{"formula": "Sr2SnSe4", "sg": "P21/c", "xc": "r2SCAN+rVV10", "hole mass (at 10° from the normal to the ab plane) [m_e]": 1.3, "hole mass (along b) [m_e]": 1.8, "hole mass (at 10° from a) [m_e]": 3.5}
{"formula": "KHIF", "sg": "Cm", "xc": "r2SCAN+rVV10", "hole mass (along b) [m_e]": 2.0, "hole mass (at 2° from a) [m_e]": 2.1, "hole mass (at 2° from the normal to the ab plane) [m_e]": 11}
{"formula": "Pr3RuO7", "sg": "Amm2", "xc": "r²SCAN", "hole mass (along b) [m_e]": 8.0, "hole mass (along c) [m_e]": 12}
{"formula": "KBaI3", "sg": "Cmcm", "xc": "r2SCAN+rVV10", "hole mass (along c) [m_e]": 1.3, "hole mass (along a) [m_e]": 3.3, "hole mass (along b) [m_e]": 3.3}
{"formula": "Cs3Sc2NpS6", "sg": "C2/m", "xc": "r2SCAN+rVV10", "hole mass (along a) [m_e]": 2.5, "hole mass (along b) [m_e]": 4.0}
{"formula": "KCuHgF6", "sg": "P312", "xc": "r²SCAN", "hole mass (in the ab plane) [m_e]": 11}
{"formula": "CsSnF5", "sg": "P4/mmm", "xc": "r²SCAN", "hole mass (in the ab plane) [m_e]": 4.3}
{"formula": "Li2PuBr6", "sg": "P-31c", "xc": "r2SCAN+rVV10", "hole mass (in the ab plane) [m_e]": 2.2, "hole mass (along c) [m_e]": 3.2}
{"formula": "Bi5O7Br", "sg": "Cmce", "xc": "r2SCAN+rVV10", "hole mass (along b) [m_e]": 1.7, "hole mass (along a) [m_e]": 1.9, "hole mass (along c) [m_e]": 5.5}
{"formula": "LiBaAlF6", "sg": "P21/c", "xc": "r²SCAN", "hole mass (at 9° from [101]) [m_e]": 23}
{"formula": "ZnIn2Te2S2", "sg": "P1", "xc": "r2SCAN+rVV10", "hole mass (at 20° from c) [m_e]": 0.19, "hole mass (at 13° from the normal to the bc plane) [m_e]": 1.3, "hole mass (at 17° from the normal to the ac plane) [m_e]": 4.8}
{"formula": "K3CaHP2O8", "sg": "C2/m", "xc": "r²SCAN", "hole mass (along b) [m_e]": 2.4, "hole mass (along a) [m_e]": 2.7, "hole mass (normal to the ab plane) [m_e]": 43}